Calculated properties

Calculations on LaAu2O4 (space group C2/c) with r2SCAN yield a first moment of the normalized lanthanum partial phonon density of states of 127 1/cm, a first moment of the normalized gold partial phonon density of states of 132 1/cm and a first moment of the normalized oxygen partial phonon density of states of 394 1/cm.

With r2SCAN, we obtain for monoclinic CdZn2S3 (space group Cc) an index of refraction (polarization at polar angle 26° from z, azimuth 180° from x) of 2.332, a refractive index for polarisation parallel to the b-axis of 2.346 and an index of refraction (polarization at polar angle 64° from z, azimuth 0° from x) of 2.347.

With r²SCAN+U, we obtain for Li2MnSiO4 (space group Pc) a constant-volume specific heat (Cv, 298 K) of 0.854 J/g·K.

Calculations on monoclinic Mn2VS6 (space group C2/m) with r²SCAN+rVV10 yield a first moment of the normalized manganese partial phonon density of states of 228 1/cm, a first moment of the normalized vanadium partial phonon density of states of 165 1/cm and a first moment of the normalized sulfur partial phonon density of states of 260 1/cm.

Calculations on triclinic CaAs3 (space group P-1) with r²SCAN+SOC (remark: The undoped crystal's own electrons and holes change the coefficient by 10 μV/K or more up to 10¹⁹ per cm³ at 300 K, up to 10²⁰ at 600 K and up to 10²⁰ at 900 K, and the second set's often at heavier doping and lower temperature too. Those values, of which some even have their sign reversed, hang on the overlap, and on giving electrons and holes the same relaxation time. r2SCAN can close a real gap) yield an undoped electrical conductivity over relaxation time along the best-conducting direction at 300 K of 3.1 ×10¹⁸ per Ω m s, an undoped electrical conductivity over relaxation time along the best-conducting direction at 600 K of 6.7 ×10¹⁸ per Ω m s, an undoped electrical conductivity over relaxation time along the best-conducting direction at 900 K of 11 ×10¹⁸ per Ω m s, an undoped conductivity-to-relaxation-time ratio in the second most conductive principal direction at 300 K of 2.2 ×10¹⁸ per Ω m s, an undoped conductivity-to-relaxation-time ratio in the second most conductive principal direction at 600 K of 5.2 ×10¹⁸ per Ω m s and an undoped conductivity-to-relaxation-time ratio in the second most conductive principal direction at 900 K of 9.2 ×10¹⁸ per Ω m s.

Calculations on tetragonal Sm3Si6N11 (space group P4bm) with r2SCAN (remark: signs depend on the cell's orientation) yield a 13 component of the linear electro-optic tensor r of -1.90 pm/V, a 33 component of the linear electro-optic tensor r of -1.16 pm/V and a 51 component of the linear electro-optic tensor r of -0.63 pm/V.

Calculations on tetragonal Sn3Ge (space group P-4m2) (at 600 K) with r2SCAN yield a median mean free path of heat-carrying phonons of 120 nm, a median group velocity of heat-carrying phonons of 2.0 km s⁻¹ and a median relaxation time τ of the heat carriers of 55 ps.

Calculations on negative charge carriers (e⁻) in cubic Ag3TaTe4 (space group P-43m) with r²SCAN+SOC (remark: The undoped crystal's own electrons and holes change the coefficient by 10 μV/K or more up to 10¹⁸ per cm³ at 900 K, and the second set's often at heavier doping and lower temperature too. Those values hang on the gap, and on giving electrons and holes the same relaxation time. r2SCAN usually makes a gap too narrow. HSE06 gives these bands a gap of 1.75 eV) yield a Seebeck coefficient α for a doping density of 1e+18/cm³ at 900 K of -714 μV K⁻¹, a Seebeck coefficient α for a doping density of 1e+19/cm³ at 900 K of -536 μV K⁻¹, a Seebeck coefficient α for a doping density of 1e+20/cm³ at 900 K of -338 μV K⁻¹ and a Seebeck coefficient α for a doping density of 1e+21/cm³ at 900 K of -146 μV K⁻¹.